Simulation summary

1. Rb3NaAu2BiSb (Pm): PET-OMat-S+D3(BJ) (machine-learned potential) ΔE_mix vs. Pm Rb3NaAu2Sb2 and Pm Rb3NaAu2Bi2 3.190 meV/atom